* monoclinic W₃MoO₁₂ (Cm), N_O defect (site 6 of 7), with 8.33% nitrogen: HSE06 (remark: doubtful: the cells may differ in a second way, such as a distortion that only some of them made, so their differences needn't come from the stated change) calculated widest gap near the Fermi level 0.298 eV, calculated gap between filled and empty levels 0.298 eV
* trigonal SnGe₆Si (P3m1): r2SCAN lattice constant a 4.060 Å, lattice constant c 13.37 Å
* trigonal SnTi₂S₆ (P-3m1), Bi_S defect (site 1 of 3), with 16.7% bismuth: PBE0 calculated gap between filled and empty levels 0.000 eV
* monoclinic In₂Ga₃AlAs₆ (Pm), Ge_Ga defect (site 1 of 3), site fraction 1/6: r2SCAN+rVV10 (remark: doubtful: it includes the strain energy of another functional's geometry) substitution energy 1.49 eV